amorphous InGaZnO$_{4}$ (a-InGaZnO$_{4}$), O atom (neighbours Ga at 1.86 Å (which has 5 O), Ga at 1.88 Å (5 O), Zn at 1.89 Å (4 O); 2.9 Å from the defect) at an O vacancy holding one H (charge -1; as H on metal; the missing O was bonded to 1 In, 2 Ga and 1 Zn; nearest metals Zn at 1.8 Å, Ga at 2.2 Å, Ga at 2.4 Å, In at 2.5 Å and Ga at 2.9 Å) / r²SCAN (remark: not checked against measurements; a learned potential made the glass; it may ionize in a larger cell; metals trap two of the electrons, and in HSE06 such forms are almost never as stable as charge +1; includes a lasting rearrangement of the glass; without the cell's charged background, about 0.2 eV higher per unit of positive charge; with the core hole its sign may differ) / initial-state O 1s core-level shift (CLS) from the mean O binding energy in the defect-free film: -0.51 eV / initial-state contribution to the O 1s binding energy shift, referenced to the same atom with no defect present: -0.68 eV
amorphous 2:1:3 indium-gallium-zinc oxide, O atom (bonded to 1 In and 3 Zn; 2.40 Å from the defect) at interstitial H (charge -1; as H on metal; nearest metals Zn at 1.6 Å, Zn at 1.9 Å, Zn at 2.1 Å, Zn at 2.3 Å and Zn at 3.0 Å) / r²SCAN (remark: not checked against measurements; a learned potential made the glass; usually not the lowest form at this charge; without the cell's charged background, about 0.2 eV higher per unit of positive charge; with the core hole its sign may differ) / initial-state O 1s core-level shift (CLS) from the mean O binding energy in the defect-free film: 0.31 eV / initial-state contribution to the O 1s binding energy shift, referenced to the same atom with no defect present: -0.26 eV